DFT results

HSE06 on r²SCAN geometries gives an O atom (bonded to 1 In, 1 Ga and 1 Zn; 3.20 Å from the defect) at interstitial H (charge +1; as a hydroxyl; nearest metals Ga at 2.4 Å, Zn at 2.5 Å, Zn at 2.7 Å, Zn at 2.7 Å and Zn at 3.2 Å) in amorphous InGaZnO4 of low density (4.75 g/cm³) (remark: such values missed their lab check; a learned potential made the glass) a C_Q(¹⁷O) of 5.54 MHz.